## BC3N3Sr2 (Cm)
r2SCAN results
formation energy per atom: -0.41 eV atom⁻¹

## BaDyLaMgS5 (Cmc21)
PBE results
formation energy per atom: -1.99 eV atom⁻¹

## Fe3InTe3 (C2/m)
r2SCAN results
formation energy per atom: -0.11 eV atom⁻¹

## PbI2 (lead iodide) (Cmcm)
PBE results
formation energy per atom: -0.55 eV atom⁻¹
observed: PbI2 (P-3m1): formation enthalpy -175.48 kJ/mol (298 K)

## ThSe2 (thorium diselenide) (Pnma)
rev-vdW-DF2 results
formation energy per atom: -1.79 eV atom⁻¹

## CuMn2Te4Tl (Imm2)
r2SCAN+rVV10 results
formation energy per atom: -0.28 eV atom⁻¹

## Br2Cl2LiLu (P2/c)
r2SCAN+rVV10 results
formation energy per atom: -2.18 eV atom⁻¹

## BaGa3Ni5 (Cmcm)
r2SCAN results
formation energy per atom: -0.29 eV atom⁻¹

## Be3CsI5Se (P21)
r2SCAN+rVV10 results
formation energy per atom: -0.92 eV atom⁻¹

## Ba3N4OOs (P63mc)
r2SCAN results
formation energy per atom: -1.09 eV atom⁻¹

## Ti4RuB2As (I4/mcm)
r2SCAN results
formation energy per atom: -0.93 eV atom⁻¹

## AlCo3Fe4O12 (R3c)
r2SCAN+U results
formation energy per atom: -1.68 eV atom⁻¹

## Al2SiSrZn (I4mm)
PBE results
formation energy per atom: -0.31 eV atom⁻¹

## Cl6CoRu (R-3)
r2SCAN+U results
formation energy per atom: -0.77 eV atom⁻¹

## LaNaO12Sr2Ti4 (P-42m)
r2SCANh results
formation energy per atom: -3.41 eV atom⁻¹

## GdCr3(BO3)4 (R32)
r2SCAN results
formation energy per atom: -2.71 eV atom⁻¹